Calculated properties

Compound & Theory & Remark & Result \\
\hline
a-InAsS (atomic ratio In:As:S = 17:22:61) & r2SCAN meta-GGA & a learned potential made the glass & static relative permittivity 11.6 \\
a-Si–Al–B–O (26.1 at.% Si, 6.6 at.% Al, 2.1 at.% B and 65.2 at.% O) & r2SCAN with HSE06's shift & a learned potential made the glass & calculated Tauc-plot optical bandgap 7.05 eV; real part of the refractive index at 633 nm 1.482 \\
a-Si–La–Al–O–N (33.7 at.% Si, 4.1 at.% La, 2.8 at.% Al, 22.6 at.% O and 36.8 at.% N) & r2SCAN+rVV10 & a learned potential made the glass & volumetric mass density 3.376 g/cm³; Young modulus 165 GPa; mean cation coordination number 4.30; mean bond length ⟨d⟩ 1.855 Å; formation energy relative to the pure elements -1.82 eV/atom \\
amorphous Sn57Ge25Zn10Al8 oxide & r2SCAN meta-GGA & a learned potential made the glass & static relative permittivity 12.4 \\
amorphous Hf62Si27Zr11 oxide & r2SCAN with HSE06's shift & a learned potential made the glass & calculated Tauc-plot optical bandgap 5.63 eV; real part of the refractive index at 633 nm 1.940 \\
amorphous Ga22Ge5Se73 & r2SCAN+rVV10 & a learned potential made the glass & volumetric mass density 4.493 g/cm³; Young modulus 22.0 GPa; mean coordination number 2.74; mean bond length ⟨d⟩ 2.406 Å; formation energy relative to the pure elements -0.315 eV/atom \\
a-La–Nb–Hf–O (19.3 at.% La, 12.4 at.% Nb, 2.8 at.% Hf and 65.5 at.% O) & r2SCAN with HSE06's shift & a learned potential made the glass & calculated Tauc-plot optical bandgap 4.74 eV; real part of the refractive index at 633 nm 2.096 \\
a-GeSeS (atomic ratio Ge:Se:S = 14:58:28) & r2SCAN with HSE06's shift & a learned potential made the glass & real part of the refractive index at 1550 nm 2.355 \\